r²SCAN on HSE06 geometries run on wurtzite AlN (#186), zirconium-for-aluminum substitution neighboring a zirconium-for-aluminum substitution, charge +1, spin 1/2, about Cs symmetry, nucleus: Al with 4 N at 1.88 to 1.89 Å, 5.33 Å from the atom with the most spin finished: quadrupole coupling eQVzz/h of ²⁷Al = 1.44 MHz, net spin on the atom (in its Voronoi cell) = 0.004 electrons
hybrid DFT (HSE06) run on α-Al2O3 (#167), silicon-for-aluminum substitution neighboring an yttrium-for-aluminum substitution, charge 0, spin 1/2, about C3 symmetry, nucleus: Al with 6 O at 1.83 to 2.01 Å, 3.39 Å from the atom with the most spin, mean of 3 alike (remark: this charge is never the stable one) finished: quadrupole coupling eQVzz/h of ²⁷Al = 3.27 MHz, field-gradient asymmetry η = 0.21, net spin on the atom (in its Voronoi cell) = 0.002 electrons, net s spin on the atom (in its PAW sphere) = 0.001 electrons, net p spin on the atom (in its PAW sphere) = 0.001 electrons